DFT (r2SCAN) gives a (10-10) slab of InAuY (P-62m) (19.8 Å film) a near-Fermi-level density of states (DOS, window half-width ≈ 0.2 eV) of 0.534 states/eV per atom.

TM predicts that RhIr2 (P-3m1) has a near-Fermi-level density of states (DOS, window half-width ≈ 0.2 eV) of 1.019 states/eV per atom and a ⟨v_F⟩ of 6.119 10⁵ m/s.